Compound  Symmetry  System  Functional  Result
CuRh5Al9  R3  at 6 GPa  mTASK  mean density of states in a window of roughly ±0.4 eV centred on E_F 0.364 states/eV per atom
Fe2 Ni1 W1  P4/mmm  +0.8% equibiaxial strain in (001)  r2SCAN  mean density of states in a window of roughly ±0.2 eV centred on E_F 0.519 states/eV per atom; Fermi velocity averaged over the Fermi surface 3.606 10⁵ m/s; degree of spin polarisation around E_F -42.99 %; maximum local spin moment 1.720 Bohr magnetons; m_L (most magnetic element) 0.043 Bohr magnetons; strain energy 1.476 meV/atom